First-principles data

r²SCAN's bands fitted to HSE06's (without spin-orbit coupling) predicts that Sn₂K₂O₃ (space group I2₁3) (temperature: 900, bands: hse06, carriers: electrons, doping: 19) has an input band gap at the HSE06 level of 1.75 eV.